Computed values

| Formula | Symmetry | Functional | D_calc [g/cm3] | Mean distance to the closest neighbouring atom [angstrom] | Cell parameter a [angstrom] | Lattice parameter b [angstrom] | Lattice constant c [angstrom] | Mean Si–neighbor distance (4 nearest neighbors) [angstrom] |
|---|---|---|---|---|---|---|---|---|
| orthorhombic TiV2SiC4 | Pmm2 | DFT-r2SCAN | 4.076 | 1.919 | 3.155 | 6.503 | 4.486 | 1.892 |